Calculated properties

[r2SCAN meta-GGA] trigonal Sr24Hf5TiO36 (P-3, trigonal), (11-20) surface plane: E_vac − E_VBM = 4.0 eV
[r2SCAN+rVV10] rhombohedral HoH2I (R-3m, rhombohedral), (0001) surface plane (remark: 4f levels left out): E_vac − E_VBM = 5.1 eV
[r2SCAN meta-GGA] rhombohedral InGeSe (R-3m, rhombohedral), (0001) surface plane: E_vac − E_VBM = 5.7 eV
[r2SCAN meta-GGA] orthorhombic Ca3In2O6 (Pbam, orthorhombic), (010) surface plane: E_vac − E_VBM = 5.8 eV
[r2SCAN meta-GGA] CsLaCdS3 (Cmcm), (010) surface: E_vac − E_VBM = 3.7 eV
[optB86b-vdW] MgTlAs (P4/nmm), (001) surface: E_vac − E_VBM = 3.5 eV
[r2SCAN meta-GGA] monoclinic dipotassium tungstate (C2/m, monoclinic), (20-1) surface plane: E_vac − E_VBM = 5.1 eV
[r2SCAN meta-GGA] orthorhombic In3GeO6 (Cmc21, orthorhombic), (110) surface plane: E_vac − E_VBM = 5.6 eV